DFT results

Task: estimate the PW6B95-D3(BJ)//ωB97X-D3(BJ) result for Al(CH$_3$)$_3$ + HCl → Al(CH$_3$)$_2$Cl + CH$_4$ (gas-phase protonolysis).
Answer: enthalpy of reaction at 298 K -177.8 kJ/mol

Task: estimate the LAK on r2SCAN geometries result for a Ga atom (bonded to 4 O; 2.31 Å from the defect) at interstitial H (charge -1; as a hydroxyl; nearest metals Ga at 2.3 Å, Zn at 2.6 Å, In at 2.8 Å, In at 2.8 Å and Zn at 2.9 Å) in low-density amorphous InGaZnO$_4$ (5.53 g/cm³) (remark: such values missed their lab check; a learned potential made the glass; it may ionize in a larger cell; metals trap two of the electrons, and in HSE06 such forms are almost never as stable as charge +1; includes a lasting rearrangement of the glass).
Answer: ⁷¹Ga quadrupolar coupling constant C_Q -19.9 MHz

Task: estimate the r2SCAN ΔSCF on r2SCAN+rVV10 geometries result for an O atom (in a molecule with no bond to the surface; bonded to H and C; accepting an H bond from O, donating an H bond to O) of intact adsorbed 2,2,6,6-tetramethyl-3,5-heptanedione (enol) on α-cristobalite SiO$_2$ (101) with silanol number α$_{OH}$ = 4.9 nm⁻² (single silanols) (coverage 0.61 per nm²) (remark: not checked against measurements).
Answer: core-level O 1s binding-energy shift (relative to O bonded to H and C in gaseous Hthd) 0.74 eV, initial-state part of the O 1s shift (relative to O bonded to H and C in gaseous Hthd) 1.38 eV and final-state (screening) part of the O 1s shift (relative to O bonded to H and C in gaseous Hthd) -0.64 eV

Q: What does PBEsol give for wurtzite Al$_{0.75}$Sc$_{0.25}$N doped with 16.7% Y on the cation sites ((0001) film at +3% biaxial strain, one quasi-random Al28Sc12Y8N48 cell, single domain) (remark: not checked against measurements)?
A: The piezoelectric coefficient e$_{33}$ is 3.90 C/m2, the piezoelectric coefficient e$_{31}$ is -0.79 C/m2, the piezoelectric coefficient e$_{15}$ is -0.12 C/m2 and the e$_{31}$,eff of a substrate-clamped thin film is -4.65 C/m2.

Task: estimate the r2SCAN-D4/SMD//B3LYP-D4 result for the aqueous cleavage of the Hf-O bond of Hf(OH)3-OY(OH)2(H2O) (a cluster model of doped or mixed HfO2) by OH⁻ (3 further explicit waters, etchant at 1 mol/L, hydrolysis) (remark: this method missed its lab check; the change with temperature is unreliable; the metal has fewer neighbors than in many solids, so may react far more easily than its film; the metal may hold too few waters; ωB97M-V's barriers on metals are below measured ones; forms with a further bridge, which can be much lower, were left out).
Answer: base-10 logarithm of the per-bond Eyring rate in s⁻¹ at 80 °C and an etchant concentration of 1 mol L⁻¹ 4.4

Q: What does ωB97X-D3(BJ) give for gaseous MoClBr2⁻ (quintet, anion of: dibromochloromolybdenum)?
A: The d(Mo–Cl) is 2.391 angstrom, the shortest Mo–Br bond length (central atom to ligand) is 2.486 angstrom, the longest center-to-ligand Mo–Br distance is 2.536 angstrom, the angle Br-Mo-Br is 107 degrees, the smallest bromine–molybdenum–chlorine angle is 106 degrees and the θ$_{max}$(Br–Mo–Cl) is 147 degrees.

Q: What does optB88-vdW//rev-vdW-DF2 give for an adlayer of CoCp on Co/Si-terminated CoSi(100) (1.17 nm² cell) (remark: not checked against measurements; a forced packing, past saturation)?
A: The integral formation energy per adsorbate at 5.1 nm⁻², Co(s)/CH$_4$(g)/H$_2$(g) references is 5.85 eV.

Task: estimate the r2SCAN+rVV10 with HSE06 band edges result for a Zn$_{i}$ center in hexagonal cadmium selenide (with the pure elements as reservoirs) (remark: a lower state may be missing; the guest may have taken a host atom's site; not checked against measurements).
Answer: formation energy ΔE$_f$ with the Fermi level at the center of the bandgap 0.32 eV and defect charge state q (E$_F$ at midgap) 2 e

Task: estimate the scalar-relativistic r2SCAN result for an isolated S⁰–Ag⁰ atom pair (lowest electronic state found).
Answer: energy of the next electron configuration found above the lowest at 0.25 Å separation 0.10 eV, energy of the next electron configuration found above the lowest at 0.3 Å separation 0.41 eV, energy of the next electron configuration found above the lowest at 0.4 Å separation 0.60 eV, energy of the next electron configuration found above the lowest at 1 Å separation 0.28 eV, energy of the next electron configuration found above the lowest at 1.1 Å separation 0.23 eV and energy of the next electron configuration found above the lowest at 1.2 Å separation 0.55 eV

Task: estimate the RPBE on rescaled r2SCAN geometries result for O bound to the Al vacancy in TiAl$_3$ (titanium trialuminide) (No. 139) (the lowest of the inequivalent Al sites, O next to 2 Al and 2 Ti, including the vacancy's formation, O taken from O2 gas, removed Al referred to the pure element) (remark: not checked against measurements).
Answer: E$_{sol}$ (no ZPE) -0.72 eV and ZPE-corrected solution energy (ZPE from r2SCAN) -0.70 eV

Task: estimate the HISS result for a Si dangling bond (backed by three Si, a model of the Pb1 centre) with added S near the interface of SiO$_2$/Si(001) (0.7 Å into the Si from interface 2) (remark: one site in one model; the site was built around H, so may be tight; a lower structure may be missing; the passivant also bonds to other atoms; not checked against measurements).
Answer: binding energy of S relative to a free S atom (positive if bound), charge state +1 before and after binding 3.44 eV, binding energy of S relative to a free S atom (positive if bound), charge state 0 before and after binding 3.13 eV, BE relative to gas-phase atomic S (E$_F$ − E$_V$ = 0 in Si, positive = favorable binding) 3.38 eV and E$_{bind}$ (isolated S atom reference, E$_F$ = E$_V$ + E$_g$/2 of Si, > 0 if bound) 3.13 eV

Q: What does r2SCAN give for oxygen on the arsenic sublattice at the Ga-core 30° Shockley partial dislocation in GaAs (gallium arsenide) (No. 216) (Burgers vector 1/6⟨112⟩, line along ⟨110⟩, glide plane (111), core structure: glide set, with its core atoms paired along the line, one defect per 16.0 Å of line) (remark: not checked against measurements)?
A: The charge transition level ε(+1/-1) in the bulk, relative to the VBM is 0.71 eV.

Task: estimate the ωB97X-D3(BJ) result for the product complex of the gas-phase reaction HfCpCl3 + SiH(OSiH3)3 → HfHCl3 + Si(OSiH3)3(cyclo[CHCHCHCHCH]) (singlet; second reactant: a molecular model of a hydride; surface modeled: silica).
Answer: ΔS with respect to the free reactants at 298 K and 1 bar -217.7 J/(mol K), hafnium–silicon interatomic distance for the additional bond joining the reactants 3.04 angstrom, Mayer bond order of the additional Hf–Si bond between the two reactants 0.20, hafnium–oxygen interatomic distance for the additional bond joining the reactants 2.17 angstrom, Mayer bond order of the additional Hf–O bond between the two reactants 0.44 and overall charge on the first reactant's atoms by Hirshfeld (stockholder) partitioning 0.06 e

Q: What does transition-state theory on r2SCAN+rVV10 give for the reaction BCl2* → BCl* + Cl* (decomposition of an adsorbed fragment; the group's Cl moves to a surface Si atom that is two bonds from its site, and its B atom bonds to a surface Ge atom that is two bonds from its site) at the two atoms of one dimer (Si-BCl2 and Si-Cl) on otherwise clean Si0.5Ge0.5(001)-2×1, strained to the lattice of Si (−2.0%) (2.36 nm² cell) (remark: this method missed its lab check on barriers; a state with two lone dangling bonds may have a lower, spin-polarized form; one random arrangement of the alloy)?
A: The base-10 logarithm of the rate constant (s⁻¹) at 400 °C, with the start of the path as the reference state is 7.6, the base-10 logarithm of the rate constant (s⁻¹) at 600 °C, with the start of the path as the reference state is 8.8, the base-10 logarithm of the rate constant (s⁻¹) at 800 °C, with the start of the path as the reference state is 9.5 and the base-10 logarithm of the rate constant (s⁻¹) at 1000 °C, with the start of the path as the reference state is 10.0.

Task: estimate the rev-vdW-DF2 result for CH2CHOH adsorbed on Co(0001) (remark: this method missed its lab check).
Answer: E$_{ad}$ (negative = bound) -1.11 eV and formation energy w.r.t. CH$_4$(g) + H$_2$O(g) + H$_2$(g) 1.84 eV

Q: What does rev-vdW-DF2 on r2SCAN+rVV10 geometries give for one Kr atom in hydrogenated amorphous silicon carbonitride (SiCN:H) with 39% H (modelled as Si36N22C28H54) (at one cell's bottleneck, centred 1.34 Å from the nearest atom of the undisturbed glass, closest contact Kr to H 2.40 Å) (remark: not checked against measurements; the glass is a bond-switching model)?
A: The E$_{TS}$ − E$_{gas}$ for permeation (TS: highest point of the easiest path through the glass, gas: free-gas reference state) is 2.26 eV and the migration barrier from the lowest-energy site to the highest saddle point on the most favorable path through the glass is 2.60 eV.

Q: What does harmonic transition-state theory on r2SCAN+rVV10//rev-vdW-DF2 give for oxygen transfer to the surface (MoOCl$_4$* → MoCl$_4$* + O*) on tetragonal MoSi$_2$(112) with Si termination and an initial O adatom density of 12.1 nm⁻² (1.24 nm² cell) (remark: the same calculation in rev-vdW-DF2 missed its lab check on clean surfaces' barriers; the surface itself rearranges; an adsorbed state may be short-lived; it may split as it lands; the layer has a lower arrangement that the search missed; the barrier may be too high, as the path starts above the reactants' lowest state; may include a further rebuilding of the surface; may be too fast, as any rise to the separated fragments isn't counted)?
A: The log10(k$_1$/s⁻¹), forward step, T = 200 °C is -12.8, the log10(k$_1$/s⁻¹), forward step, T = 300 °C is -8.1 and the log10(k$_1$/s⁻¹), forward step, T = 400 °C is -4.8.

Task: estimate the r2SCAN result for H_i defect in amorphous In-Ga-Zn oxide, cation ratio In:Ga:Zn = 1:1:4 (charge -1, with H bonded to Ga at 1.53 Å, In at 2.32 Å, and 2.09 Å from the nearest O) (remark: a learned potential made the glass; this method's wavenumbers just missed their lab check).
Answer: highest-frequency H vibrational mode (harmonic) 2114 1/cm and net Bader charge of H -0.41 e

Q: What does HSE06 on r2SCAN geometries give for an O atom (bonded to 1 In and 3 Zn at 1.93 to 2.32 Å) in amorphous mixed oxide of indium, gallium and zinc in the atomic proportions 4:2:3 (defect-free, quenched sample 4) (remark: such values missed their lab check; a learned potential made the glass)?
A: The ¹⁷O QCC (C_Q) is 3.26 MHz.

Task: estimate the RPBE-D3//r2SCAN+rVV10 result for clean monoclinic HfO$_2$($\bar{1}$11) substrate after H$_2$O adsorption (coverage 0.76 per nm², reacted: split into OH (on Hf) and H (on O), 1 O-H bond opened) (remark: other products may be lower).
Answer: E$_{ads}$ for reactive adsorption from the gas phase (negative if exothermic) -1.28 eV

Task: estimate the LC-ωPBE-D3(BJ)/SMD//B3LYP-D4 result for the aqueous cleavage of the Si-O bond of Si(OH)3-OSiH3 (a cluster model of SiO2) by HF (2 further explicit waters, etchant at 1 mol/L, associative path) (remark: this method missed its lab check).
Answer: Gibbs free energy of the reactant complex relative to the separated reactants at 25 °C 22.0 kJ/mol, ΔG$_{TS1}$ vs. isolated reactants (Si–F bond making plus 2 H transfers, T = 25 °C) 67.0 kJ/mol, free energy of intermediate 1 (adduct) at 25 °C with respect to the separated reactants 54.1 kJ/mol, Gibbs free energy change from the separated reactants to the second intermediate, an adduct, at 25 °C 44.6 kJ/mol and relative free energy of the product complex (PC) at 25 °C, with the sum of the isolated reactants set to zero 20.7 kJ/mol

Task: estimate the ωB97X-D3(BJ) result for gaseous NiOCl (name: chlorooxonickel).
Answer: Hirshfeld partial charge on nickel 0.49 e, Hirshfeld partial charge on oxygen -0.21 e, Hirshfeld partial charge on chlorine -0.27 e, spin population (Hirshfeld) of the nickel atom 1.75, spin population (Hirshfeld) of the oxygen atom 1.15 and spin population (Hirshfeld) of the chlorine atom 0.11

Task: estimate the r2SCAN with HSE06 band edges result for S on O's site in wurtzite BeO (P63mc) (remark: the host's gap may be too narrow; the carriers probably lie mostly on the host's atoms).
Answer: (+/0) charge transition level above the VBM 1.79 eV, (+/0) charge transition level below the CBM 7.77 eV, (0/2−) charge transition level above the VBM 9.11 eV and (0/2−) charge transition level below the CBM 0.46 eV

Q: What does HSE06 give for free-standing h-BN monolayer with an Mg adatom?
A: The lowest-energy charge state for a mid-gap Fermi level is 0.00 e, the most positive thermodynamically stable charge is 1 e and the lower limit of the stable charge-state range is 0.00 e.